r2SCAN meta-GGA gives LaY₂Si₂ [No. 139] a calculated energy band gap of 0.00 eV.

r²SCAN+rVV10 with independent particles and HSE06's gap, at 589 nm predicts that CsZnPO₄ [No. 62] has a Δn at 589 nm (for hν < direct Eg) of 0.013 and a refractive index n at 589 nm (below the direct band gap) of 1.63.